Computed values

| Compound | Symmetry | Case | Method | Remark | Result |
|---|---|---|---|---|---|
| Rb$_{2}$Cu$_{2}$HfTe$_{4}$ | C222, no. 21 | bismuth on the tellurium site (Bi$_{\mathrm{Te}}$), 1/16 substitution | r2SCAN+D3(BJ)-ATM | - | M$_{tot}$ per cell 1 μB; max. atomic spin moment m$_{s}$ 0.241 μB |
| PtV2Te6 | - | Sb substituting for Te (next to 1 Pt and 2 V) in a sheet, 1 in 18 | PBEsol | doubtful | M$_{tot}$ per cell 2.961 μB |